Computed values

We ran transition-state theory on optB88-vdW//r2SCAN+rVV10 on the reaction Mo(PhEt)2 → C16H19Mo* + H* (by C-H scission, on the surface's metal atoms; Mo(PhEt)2 = bis(ethylbenzene)molybdenum) on bare TiN(100) (1.16 nm² cell, gas at 10 Pa) (remark: r2SCAN+rVV10 missed its lab check on sticking probabilities; crowded by its periodic images) and found that its Arrhenius activation energy of the surface reaction starting from the adsorbed state at 250 °C is 1.07 eV and its log10 of the surface reaction rate constant relative to the adsorbed state, k in s⁻¹, T = 250 °C is 2.1.
When the reaction O-H* + MoO2Cl2 → O-MoO2Cl* + HCl at a full inhibitor layer of acetylacetone (enol) (bound by Hacac + OH* → C5H7O2* + H2O; 3.6 per nm²) on amorphous Al2O3 with 7.2 OH per nm² (1.11 nm² cell, gas at 10 Pa) is calculated with transition-state theory on HSE06-D3(BJ)//r2SCAN+rVV10 (remark: not checked against measurements; one patch of a glass that a learned potential made; the slab has a lower form; with estimated vibrations), the Arrhenius activation energy of the surface reaction starting from the adsorbed state at 400 °C is 1.12 eV, the log10 of the surface reaction rate constant relative to the adsorbed state, k in s⁻¹, T = 400 °C is 3.8, the log kb (base 10, backward reaction, s⁻¹) at 400 °C is 10.9 and the log10 of the reactive sticking coefficient at 400 °C is -10.3.
When the reaction O-H* + MoOF4 → O-MoOF3* + HF on amorphous HfO2 with 6.7 OH per 100 Å² of surface (lateral cell area 1.19 nm², under 10 Pa of gas) is calculated with transition-state theory on ωB97M-V//r2SCAN+rVV10 (remark: r2SCAN+rVV10 missed its lab check on sticking probabilities; includes a rearrangement of the surface; one patch of a glass that a learned potential made; the adsorbed molecule has a nearly broken bond; the products lie above the transition state; the saddle covers only part of the step), the Arrhenius activation energy of the surface reaction starting from the adsorbed state at 250 °C is 0.94 eV and the log10 of the surface reaction rate constant relative to the adsorbed state, k in s⁻¹, T = 250 °C is 3.8.
We ran transition-state theory on optB88-vdW//r2SCAN+rVV10 on the reaction Si-H* + Hf(MeCp)2Me2 → Si-Hf(MeCp)2Me* + CH4 (Hf(MeCp)2Me2 = dimethylbis(methylcyclopentadienyl)hafnium) on Si(100)-(2×1), with one H on each dimer atom (1.18 nm² cell, gas at 10 Pa) (remark: r2SCAN+rVV10 missed its lab check on sticking probabilities; crowded by its periodic images) and found that its Arrhenius activation energy of the surface reaction starting from the adsorbed state at 250 °C is 1.08 eV and its log10 of the surface reaction rate constant relative to the adsorbed state, k in s⁻¹, T = 250 °C is 1.4.
When the reaction O-H* + HfCp2Cl2 → O-Hf(C5H5)2Cl* + HCl (HfCp2Cl2 = dichlorobis(cyclopentadienyl)hafnium) on Cu2O(100) model of the Cu native oxide, with 5.6 bridging OH sites per nm² (lateral cell area 1.43 nm², under 10 Pa of gas) is calculated with transition-state theory on HSE06-D3(BJ)//r2SCAN+rVV10 (remark: r2SCAN+rVV10 missed its lab check on sticking probabilities), the Arrhenius activation energy of the surface reaction starting from the adsorbed state at 250 °C is 0.61 eV, the log10 of the surface reaction rate constant relative to the adsorbed state, k in s⁻¹, T = 250 °C is 6.9, the log kb (base 10, backward reaction, s⁻¹) at 250 °C is 11.4 and the log10 of the reactive sticking coefficient at 250 °C is 0.0.
When the reaction O-H* + MoO2Cl2 → O-MoO2Cl* + HCl at a full inhibitor layer of acetic acid (bound by AcOH + OH* → C2H3O2* + H2O; 4.5 per nm²), less one molecule per cell, on hydroxylated m-ZrO2(-111) slab carrying 4.5 bridging OH per nm² (lateral cell area 1.33 nm², under 10 Pa of gas) is calculated with transition-state theory on optB88-vdW//r2SCAN+rVV10 (remark: not checked against measurements; with estimated vibrations), the Arrhenius activation energy of the surface reaction starting from the adsorbed state at 400 °C is 1.24 eV, the log10 of the surface reaction rate constant relative to the adsorbed state, k in s⁻¹, T = 400 °C is 4.0 and the log10 of the reactive sticking coefficient at 400 °C is -0.7.
We ran transition-state theory on optB88-vdW//r2SCAN+rVV10 on the reaction Hf(NMe2)4 → C8H23HfN4* + H* (by C-H scission; Hf(NMe2)4 = tetrakis(dimethylamido)hafnium) at a full inhibitor layer of butanethiol (bound by BuSH → C4H9* + S* + ½ H2; 2.7 per nm²), less one molecule per cell, on clean tungsten (110) surface (lateral cell area 1.48 nm², under 10 Pa of gas) (remark: not checked against measurements; an unconfirmed saddle; with estimated vibrations) and found that its Arrhenius activation energy of the surface reaction starting from the adsorbed state at 250 °C is 0.61 eV, its log10 of the surface reaction rate constant relative to the adsorbed state, k in s⁻¹, T = 250 °C is 7.2, its log kb (base 10, backward reaction, s⁻¹) at 250 °C is 7.8 and its log10 of the reactive sticking coefficient at 250 °C is -2.8.
When the reaction C2H3O2* + H2 → AcOH + H* at a full inhibitor layer of acetic acid (bound by AcOH + NH2* → C2H3O2* + NH3; 4.3 per nm²) on amorphous Si3N4 with surface densities of 4.3 NH2 and 4.3 NH per nm² (lateral cell area 1.16 nm², under 10 Pa of gas) is calculated with transition-state theory on ωB97M-V//r2SCAN+rVV10 (remark: r2SCAN+rVV10 missed its lab check on layers' densities and losses; its edge-sharing tetrahedra may be unusually reactive; one patch of a glass that a learned potential made; the slab has a lower form), the Arrhenius activation energy of the surface reaction starting from the adsorbed state at 250 °C is 2.22 eV, the log10 of the surface reaction rate constant relative to the adsorbed state, k in s⁻¹, T = 250 °C is -12.1, the log kb (base 10, backward reaction, s⁻¹) at 250 °C is -3.8, the −kB d ln k_des/d(1/T) of the gaseous product at 250 °C is 0.64 eV, the log10 of the rate coefficient for desorption of the gaseous product in s⁻¹ at 250 °C is 10.6 and the log10 of the reactive sticking coefficient at 250 °C is -24.5.
We ran transition-state theory on r2SCAN+rVV10 on the reaction Ru(dmbd)(CO)3 → C9H9O3Ru* + H* (by C-H scission; Ru(dmbd)(CO)3 = tricarbonyl(2,3-dimethylbutadiene)ruthenium) at a full inhibitor layer of bis(dimethylamino)dimethylsilane (bound by SiMe2(NMe2)2 → SiC6H17N2* + ½ H2; 1.9 per nm²) on clean ruthenium (0001) surface (lateral cell area 1.57 nm², under 10 Pa of gas) (remark: not checked against measurements; an unconfirmed saddle; the inhibitors move aside, over an unknown barrier; with estimated vibrations) and found that its Arrhenius activation energy of the surface reaction starting from the adsorbed state at 250 °C is 1.20 eV, its log10(A / s⁻¹) for the reaction from the adsorbed state at 250 °C is 11.7, its log10 of the surface reaction rate constant relative to the adsorbed state, k in s⁻¹, T = 250 °C is 0.2, its log kb (base 10, backward reaction, s⁻¹) at 250 °C is 3.3 and its log10 of the reactive sticking coefficient at 250 °C is -14.0.
We ran transition-state theory on rev-vdW-DF2//r2SCAN+rVV10 on the reaction Ru(EtCp)(NC4H4) → C11H12NRu* + H* (by C-H scission; Ru(EtCp)(NC4H4) = (ethylcyclopentadienyl)(pyrrolyl)ruthenium) on clean copper (111) surface (lateral cell area 0.88 nm², under 10 Pa of gas) (remark: this method missed its lab check on sticking probabilities; a lower, reacted state exists; crowded by its periodic images; with estimated vibrations) and found that its Arrhenius activation energy of the surface reaction starting from the adsorbed state at 250 °C is 1.62 eV, its log10 of the surface reaction rate constant relative to the adsorbed state, k in s⁻¹, T = 250 °C is -1.9, its log kb (base 10, backward reaction, s⁻¹) at 250 °C is 0.9 and its log10 of the reactive sticking coefficient at 250 °C is -8.3.
We ran transition-state theory on HSE06-D3(BJ)//r2SCAN+rVV10 on the reaction O-H* + Mo(C6H6)2 → O-Mo(C6H6)(C6H6·H)* on amorphous SiO2 with 4.1 OH per 100 Å² of surface (lateral cell area 1.45 nm², under 10 Pa of gas) (remark: r2SCAN+rVV10 missed its lab check on sticking probabilities; a lower path may exist; one patch of a glass that a learned potential made; the slab has a lower form) and found that its Arrhenius activation energy of the surface reaction starting from the adsorbed state at 250 °C is 1.13 eV, its log10 of the surface reaction rate constant relative to the adsorbed state, k in s⁻¹, T = 250 °C is 1.4 and its log kb (base 10, backward reaction, s⁻¹) at 250 °C is 4.6.
When the reaction N-H* + MoO2Cl2 → N-MoO2Cl* + HCl on AlN(0001) with every outermost Al atom capped, 75% by NH2 and 25% by NH3 (lateral cell area 1.00 nm², under 10 Pa of gas) is calculated with transition-state theory on HSE06-D3(BJ)//r2SCAN+rVV10 (remark: r2SCAN+rVV10 missed its lab check on sticking probabilities; a higher saddle may lie on the way; a lower path may exist; includes a surface proton's move; other bonds change too; the polar slab has an unscreened field; the saddle may be that of another motion), the Arrhenius activation energy of the surface reaction starting from the adsorbed state at 250 °C is 0.81 eV and the log10 of the surface reaction rate constant relative to the adsorbed state, k in s⁻¹, T = 250 °C is 5.6.
We ran transition-state theory on r2SCAN+rVV10 on the reaction HfCl4 → HfCl3* + Cl* at a full inhibitor layer of aniline (bound by aniline → C6H6N* + ½ H2; 2.0 per nm²), less one molecule per cell, on bare Co(0001) (1.47 nm² cell, gas at 10 Pa) (remark: not checked against measurements; an unconfirmed saddle; with estimated vibrations) and found that its Arrhenius activation energy of the surface reaction starting from the adsorbed state at 250 °C is 0.16 eV, its log10(A / s⁻¹) for the reaction from the adsorbed state at 250 °C is 13.1, its log10 of the surface reaction rate constant relative to the adsorbed state, k in s⁻¹, T = 250 °C is 11.6, its log kb (base 10, backward reaction, s⁻¹) at 250 °C is 11.7 and its log10(r_fwd / s⁻¹) per site at 250 °C, reverse reaction neglected is 4.1.
We ran transition-state theory on r2SCAN+rVV10 on the reaction [C4H9S]* + HfCl4 → Cl* + [C4H9S]HfCl3 at a full inhibitor layer of butanethiol (bound by BuSH + OH* → C4H9S* + H2O; 5.7 per nm²) on OH-covered wurtzite CoO(0001) (5.7 bridging OH/nm²) as a model for the native oxide on Co (lateral cell area 1.40 nm², under 10 Pa of gas) (remark: not checked against measurements; from a constrained structure, not a true saddle; with estimated vibrations) and found that its Arrhenius activation energy of the surface reaction starting from the adsorbed state at 250 °C is 2.84 eV, its log10(A / s⁻¹) for the reaction from the adsorbed state at 250 °C is 11.7, its log10 of the surface reaction rate constant relative to the adsorbed state, k in s⁻¹, T = 250 °C is -15.7 and its log10 of the reactive sticking coefficient at 250 °C is -30.1.
We ran transition-state theory on HSE06-D3(BJ)//r2SCAN+rVV10 on the reaction Hf(NMe2)4 → Hf(NMe2)3* + NMe2* (with further changes of bonds; Hf(NMe2)4 = tetrakis(dimethylamido)hafnium) on hydroxylated (0001) face of hexagonal wurtzite ZnO with OH in bridging positions at 5.6 groups per nm² (lateral cell area 1.08 nm², under 10 Pa of gas) (remark: r2SCAN+rVV10 missed its lab check on sticking probabilities; crowded by its periodic images; includes a rearrangement of the surface; the polar slab has an unscreened field; the saddle may be that of another motion; with estimated vibrations) and found that its Arrhenius activation energy of the surface reaction starting from the adsorbed state at 250 °C is 0.38 eV and its log10 of the surface reaction rate constant relative to the adsorbed state, k in s⁻¹, T = 250 °C is 8.7.
We ran transition-state theory on optB88-vdW//r2SCAN+rVV10 on the reaction aniline → NHPh* + H* (by N-H scission) on bare WC(0001), ending in W (0.88 nm² cell, gas at 10 Pa) (remark: r2SCAN+rVV10 missed its lab check on sticking probabilities) and found that its Arrhenius activation energy of the surface reaction starting from the adsorbed state at 250 °C is 0.76 eV, its log10 of the surface reaction rate constant relative to the adsorbed state, k in s⁻¹, T = 250 °C is 6.1, its log kb (base 10, backward reaction, s⁻¹) at 250 °C is 3.6 and its log10 of the reactive sticking coefficient at 250 °C is 0.0.